First-principles data

Q: What does DFT (PBEsol) give for tetragonal Mn2CoNi (110) (P4/mmm) (thickness t = 8.1 Å)?
A: The net moment is 2.07 μB/atom.